HSE gives a Ga dangling bond (backed by three As) near the interface of HfO2 on GaAs(110) (0.9 Å into the GaAs from interface 2, the lower (110) face of GaAs against HfO2) (remark: one site in one model; this method failed its lab check on Si and SiC) a transition level above valence band of GaAs (+1/0) of 1.12 eV and a transition level above valence band of GaAs (0/-1) of 1.14 eV.

r²SCAN predicts that a Ga dangling bond (backed by two As and one O) with Mg in place of the Ga near the interface of Al2O3 on Ga-terminated GaAs(001) (0.7 Å into GaAs from interface 1 (cation-terminated top (001) face of GaAs, in contact with Al₂O₃)) (remark: one site in one model; one charge is only metastable; the defect moves or rebonds away from this site; the same calculation in HSE06 missed its lab check) has a transition level above valence band of GaAs (+2/0) of -0.20 eV and a transition level above valence band of GaAs (+1/0) of -0.41 eV.

HISS gives an interstitial H atom near the interface of Al₀.₂₅Ga₀.₇₅As strained in-plane to GaAs(001) (5.6 Å into the Al0.25Ga0.75As from interface 1, bonded to 1 As + 1 Ga at charge +1, bonded to 1 Al at charge -1) (remark: one site in one model; a metastable level in HSE06; the same calculation in HSE06 missed its lab check) a transition level above valence band of GaAs (+1/0) of 1.38 eV and a transition level above valence band of GaAs (0/-1) of 0.41 eV.